First-principles data

rock salt-type GaN:Zn,Si (4.17% Zn, 4.17% Si, relative to all cations), relaxed lattice parameters and positions (zero stress), one Ga₄₄Zn₂Si₂N₄₈ SQS, no configurational averaging by r2SCAN+rVV10 => effective coordination of Ga atoms 5.9, mean Ga bond length 2.101 Å, effective coordination of Si atoms 6.0, mean Si bond length 1.953 Å, effective coordination of Zn atoms 6.0, mean Zn bond length 2.180 Å
TiSi2 [Cmcm], off-center P on Ti's site by r2SCAN meta-GGA => point-defect relaxation volume from a 216-site supercell calculation 8.2 Å³, distance from the point-defect atom to the closest silicon atom 2.31 Å, displacement of the P defect atom from its site center 0.71 Å, QTAIM charge of the P defect atom -1.53 e
amorphous InGaZnO4 with 6.9 OH per nm², O atom (in C2H7InNO; bonded to H and In; accepting an H bond from O, donating an H bond to O) of the adsorbed product of the step O-In(NMe2)2* + H2O → O-In(NMe2)(OH)* + HNMe2 (earlier: In(NMe2)3 monomer binds at O-H and loses NMe2 as HNMe2), coverage 0.86 per nm² by r2SCAN ΔSCF on r2SCAN+rVV10 geometries (remark: not checked against measurements; one small patch, and a learned potential made the glass; the surface is metastable, as it has a lower form; the product may have lower forms) => O 1s chemical shift referenced to the oxygen atom bonded to 2 H in the free H₂O molecule -3.60 eV, O 1s binding-energy shift excluding final-state relaxation, relative to O coordinated to 2 H in gaseous H₂O -0.19 eV, final-state component ΔE_final of the O 1s shift from O bonded to 2 H in H₂O gas -3.41 eV
gas-phase reaction SiMe3(vinyl) → SiMe3 + vinyl by PBE0-D3(BJ) (remark: not checked against measurements) => DH_298 (bond dissociation enthalpy) 402.3 kJ mol⁻¹, reaction entropy at 298 K and 1 bar 176 J/(mol K)
alpha-quartz SiO₂, zirconium substitutional on silicon (ZrSi), charge state 0 by r2SCAN meta-GGA (remark: such values missed their lab check) => initial-state O 1s core-level binding energy shift relative to the pristine crystal for an atom 3.9 Å from the defect center -0.01 eV
TiN, molybdenum substitutional on titanium (MoTi) by RPBE (remark: not checked against measurements) => V_rel 0.9 Å³, dE_f/dε for biaxial strain in the (001) plane, tension positive -24 meV/%, dE_f/dε (uniaxial stress ∥ [100], tensile ε > 0) -10 meV/%
electron-impact ion-pair formation from gas-phase GeH₂(CO) giving GeH(CO)⁺ and H⁻ by PBE0-D3(BJ)//ωB97X-D3(BJ) (remark: not checked against measurements) => minimum energy thermochemically required for the reaction at 0 K 9.91 eV
bare W(110), tricarbonyl(cycloheptatriene)molybdenum adsorbed on a full inhibitor layer of acetylacetone (enol) (bound by Hacac → C5H7O2* + ½ H2; 2.7 per nm²), 1.48 nm² cell, gas at 10 Pa by transition-state theory on r2SCAN+rVV10 (remark: not checked against measurements; with estimated vibrations) => log10(θ) at adsorption-desorption equilibrium for the intact molecule, 250 °C, reactions ignored -8.5